We ran r2SCAN+SOC on the Y2Pd6Sb3 (10-10) surface [P-62m] (6.6 Å thick) and found that its near-Fermi-level density of states (DOS, window half-width ≈ 0.2 eV) is 0.648 states/eV per atom.

We ran r²SCAN on the (100) surface of BaPd2Sn2 [P4/nmm] (7.1 Å film) and found that its near-Fermi-level density of states (DOS, window half-width ≈ 0.2 eV) is 0.717 states/eV per atom.

When a (010) thin film of Ba4Ag2N (~12 Å thick, indexed on the ordered crystal's axes) is calculated with HISS, the near-Fermi-level density of states (DOS, window half-width ≈ 0.2 eV) is 0.735 states/eV per atom.

When the IrCo (0001) surface [R-3m] (8.3 Å thick) is calculated with GGA-PBEsol, the near-Fermi-level density of states (DOS, window half-width ≈ 0.2 eV) is 1.535 states/eV per atom, the spin polarisation of the electronic states near the Fermi level is -34.07 % and the max. atomic spin moment ms is 1.816 μ_B.

We ran r²SCAN on the Ta3Mo (101) surface [P4/nmm] (9.4 Å thick) and found that its near-Fermi-level density of states (DOS, window half-width ≈ 0.2 eV) is 0.893 states/eV per atom.

When the (001) surface of Rh8Co [I4/mmm] (3.7 Å film) is calculated with GGA-PBEsol (remark: not the ground state), the near-Fermi-level density of states (DOS, window half-width ≈ 0.2 eV) is 2.088 states/eV per atom, the spin polarisation of the electronic states near the Fermi level is -13.54 % and the max. atomic spin moment ms is 1.840 μ_B.

We ran r²SCAN on the (10-11) surface of Co2AgSn4 [R-3m] (10.7 Å film) and found that its near-Fermi-level density of states (DOS, window half-width ≈ 0.2 eV) is 0.702 states/eV per atom.

When Hf5CN4 [I4/mmm] is calculated with r²SCAN, the near-Fermi-level density of states (DOS, window half-width ≈ 0.2 eV) is 0.267 states/eV per atom.

We ran DFT-LDA on La2IrPd [Fm-3m] and found that its near-Fermi-level density of states (DOS, window half-width ≈ 0.2 eV) is 0.636 states/eV per atom and its ⟨vF⟩ is 5.330 10⁵ m/s.

When the (110) surface of RuPtZnAl [F-43m] (17.0 Å film) is calculated with r²SCAN (remark: doubtful), the near-Fermi-level density of states (DOS, window half-width ≈ 0.2 eV) is 0.450 states/eV per atom.

When the PdNiSn4 (010) surface [P21/c] (10.4 Å thick) is calculated with r²SCAN (remark: doubtful: the cells may differ in a second way, such as a distortion that only some of them made, so their differences needn't come from the stated change), the near-Fermi-level density of states (DOS, window half-width ≈ 0.2 eV) is 0.362 states/eV per atom.

When the ZrTiB4 (11-20) surface [P6/mmm] (7.7 Å thick) is calculated with HSE12s, the near-Fermi-level density of states (DOS, window half-width ≈ 0.2 eV) is 0.296 states/eV per atom.

When a (10-10) thin film of Zr8NO2 (film thickness ~12 Å, plane indexed on the ordered lattice, Se replacing the outermost O atoms) is calculated with r²SCAN, the near-Fermi-level density of states (DOS, window half-width ≈ 0.2 eV) is 0.823 states/eV per atom.

In the lab, U2AsN2 (P-3m1) shows an ordered moment of 1.3 μB (for U, 4.2 K). We ran r²SCAN on U2AsN2 [P-3m1] and found that its near-Fermi-level density of states (DOS, window half-width ≈ 0.2 eV) is 0.592 states/eV per atom, its spin polarisation of the electronic states near the Fermi level is 99.99 % and its max. atomic spin moment ms is 1.306 μ_B.

We ran vdW-DF on the CaNiGa2 (110) surface [Cmcm] (3.7 Å thick) (remark: doubtful) and found that its near-Fermi-level density of states (DOS, window half-width ≈ 0.2 eV) is 0.563 states/eV per atom.

When the MoRh2Cu (100) surface [I4/mmm] (7.7 Å thick) is calculated with GGA-PBEsol, the near-Fermi-level density of states (DOS, window half-width ≈ 0.2 eV) is 1.098 states/eV per atom.

When Ta4W3 [Cm] is calculated with r2SCAN+SOC, the near-Fermi-level density of states (DOS, window half-width ≈ 0.2 eV) is 0.763 states/eV per atom.

When the MnRuCoSn (110) surface [F-43m] (6.4 Å thick) is calculated with N12, the near-Fermi-level density of states (DOS, window half-width ≈ 0.2 eV) is 1.047 states/eV per atom, the spin polarisation of the electronic states near the Fermi level is 1.54 % and the max. atomic spin moment ms is 3.311 μ_B.

When the Ni2AgIn2 (11-20) surface [P3m1] (6.4 Å thick) is calculated with r²SCAN, the near-Fermi-level density of states (DOS, window half-width ≈ 0.2 eV) is 0.579 states/eV per atom.

We ran DFT-LDA on MgTiZn [P4/nmm] and found that its near-Fermi-level density of states (DOS, window half-width ≈ 0.2 eV) is 0.702 states/eV per atom.

When the (100) surface of PdAl3 [Pnma] (6.7 Å film) is calculated with r²SCAN, the near-Fermi-level density of states (DOS, window half-width ≈ 0.2 eV) is 0.172 states/eV per atom.

We ran DFT-LDA on Ba2IrNiZn6 [R-3m] and found that its near-Fermi-level density of states (DOS, window half-width ≈ 0.2 eV) is 0.373 states/eV per atom.

We ran HSE on the (110) surface of CsCl-type CaPd [Pm-3m] (14.7 Å film) and found that its near-Fermi-level density of states (DOS, window half-width ≈ 0.2 eV) is 0.305 states/eV per atom.

We ran LDA (VWN) on TiMo2S5Se [Cm] and found that its near-Fermi-level density of states (DOS, window half-width ≈ 0.2 eV) is 0.373 states/eV per atom.

When a (100) thin film of Ru4Ir4Co (~8 Å thick, indexed on the ordered crystal's axes) is calculated with r²SCAN, the near-Fermi-level density of states (DOS, window half-width ≈ 0.2 eV) is 1.145 states/eV per atom, the spin polarisation of the electronic states near the Fermi level is -10.54 % and the max. atomic spin moment ms is 1.785 μ_B.

When a 2D form of NbS2 [R3m] (layer number N = 1) is calculated with TM, the near-Fermi-level density of states (DOS, window half-width ≈ 0.2 eV) is 0.635 states/eV per atom.

We ran TM on the RuRh2Pt (100) surface [I-4m2] (3.8 Å thick) and found that its near-Fermi-level density of states (DOS, window half-width ≈ 0.2 eV) is 1.884 states/eV per atom.

When the Hf3Zr3GaBi2 (10-10) surface [P-62m] (13.2 Å thick) is calculated with GGA-PBEsol, the near-Fermi-level density of states (DOS, window half-width ≈ 0.2 eV) is 0.964 states/eV per atom.

When a (110) film of MoNi2Zn (about 7 Å thick, with Cr for the outermost Mo) is calculated with BEEF-vdW, the near-Fermi-level density of states (DOS, window half-width ≈ 0.2 eV) is 0.768 states/eV per atom, the spin polarisation of the electronic states near the Fermi level is 20.73 % and the max. atomic spin moment ms is 2.870 μ_B.

We ran GGA-PBEsol on CoMnS3 [P21/m] and found that its near-Fermi-level density of states (DOS, window half-width ≈ 0.2 eV) is 0.453 states/eV per atom, its spin polarisation of the electronic states near the Fermi level is -20.98 %, its Hill-averaged shear modulus GH is 54.01 GPa, its isotropic Young's modulus in the Voigt–Reuss–Hill (VRH) scheme is 134.0 GPa, its max. atomic spin moment ms is 2.182 μ_B and its Poisson's ratio (Voigt–Reuss–Hill average) is 0.241.

When the MoCoNi2Si5 (100) surface [I-4m2] (3.8 Å thick) is calculated with r²SCAN, the near-Fermi-level density of states (DOS, window half-width ≈ 0.2 eV) is 0.810 states/eV per atom.

When Ba2Zn2Al [C2/m] is calculated with r2SCAN+SOC, the near-Fermi-level density of states (DOS, window half-width ≈ 0.2 eV) is 0.763 states/eV per atom.